We ran DFT-PBEsol on the (100) surface of Co2InSb (C2/m) (6.0 Å film) and found that its electronic density of states near the Fermi level (within about 0.2 eV) is 1.097 states/eV per atom.
When Nb at the Ti position in Ba2ZrTiO6 (Fm-3m) (1 of 4 replaced) is calculated with DFT-PBE (remark: doubtful), the total spin magnetic moment of the cell is 0.162 μB and the maximum local spin moment is 0.047 μB.